First-principles data

Crystal & System & Functional & Remark & log10 of the fraction of gas-phase collisions with the surface that lead to reaction at 300 °C \\
\hline
the reaction SiHCl3* → SiCl3* + H* on Ni/Si-terminated NiSi(111) precovered with 7.8 Ni per nm² & 1.16 nm² cell & harmonic transition-state theory on optB88-vdW//rev-vdW-DF2 & the same calculation in rev-vdW-DF2 missed its lab check on clean surfaces' barriers; no saddle, as the path falls straight to the products; may be too fast, as any rise to the separated fragments isn't counted & 0.0 \\